DFT results

compound  space group  functional  result
RbTbS2  R-3m  r²SCAN+rVV10  hole effective mass m_h* in the (001) plane 0.62 m0; hole effective mass along c 4.2 m0
Cs3Sb2Tl  Ibam  r²SCAN+rVV10  enthalpy of formation -0.51 eV/atom
MgNa4Si2Te6  C2  r²SCAN+rVV10  enthalpy of formation -0.79 eV/atom
Nb3S4Se2  P3m1  r²SCAN+rVV10  mean net atomic charge of Nb from Bader analysis 1.67 e; mean net atomic charge of Se from Bader analysis -0.73 e; mean net atomic charge of S from Bader analysis -0.88 e
Gd3YAl4O12  Pm  r2SCAN meta-GGA  n(Gd 5d) per atom summed over filled states 1.2; Gd 5d-band center vs. VBM (occupied states) -2.58 eV; n(Gd 4f) per atom summed over filled states 7.1; Gd 4f-band center vs. VBM (occupied states) -2.17 eV; n(Y 4d) per atom summed over filled states 1.2; Y 4d-band center vs. VBM (occupied states) -2.54 eV
GaS3Y  Ama2  r²SCAN+rVV10  in-plane electron effective mass 0.41 m0; DOS effective mass m_d* of the conduction band 1.4 m0; effective density of states for electrons at T = 300 K 4.1e+19 cm^-3; gap to the next-higher conduction band 0.09 eV; effective mass of holes 1.4 m0; in-plane m_h* 2.9 m0
AsLa6Si2Te3  C2/m  r²SCAN+rVV10  La 5d contribution to N(E_F) in states per eV per La atom 0.36; La 4f contribution to N(E_F) in states per eV per La atom 0.040; Si 3p contribution to N(E_F) in states per eV per Si atom 0.10; As 4s contribution to N(E_F) in states per eV per As atom 0.001; As 4p contribution to N(E_F) in states per eV per As atom 0.043; Te 5s contribution to N(E_F) in states per eV per Te atom 0.001
PdSSe2Y4  P2/m  r2SCAN meta-GGA  electric field gradient (EFG) V_zz at sulfur nuclei -1.19 ×10²¹ V/m²; quadrupole asymmetry parameter for sulfur 0.80; S quadrupolar coupling constant C_Q (absolute value) 2.00 MHz; maximum sulfur nuclear quadrupole resonance (NQR) frequency 1.10 MHz
Y3Pt12Al  P4/mmm  r2SCAN meta-GGA  DOS at E_F with SOC 0.67 per eV per atom; spin-orbit-corrected cohesive energy E_coh 5.77 eV/atom
In2S5  Cc  r²SCAN with spin–orbit coupling  VB spin splitting 0.00 meV; spin-orbit-induced spin splitting in the conduction band 0.00 meV
C28H30N4O4  P-1  r²SCAN+rVV10  nearest-neighbour H–O distance 0.99 Å; nearest-neighbour C–H distance 1.08 Å; nearest-neighbour C–N distance 1.30 Å; nearest-neighbour C–O distance 1.36 Å; nearest-neighbour spacing d(C–C) 1.37 Å
BaCu2Sb3  I4/mmm  r²SCAN+rVV10  C_abs/V of a small sphere in water (400–700 nm) 22 μm²/μm³; C_abs/V of a small sphere in water (700–1350 nm) 5.8 μm²/μm³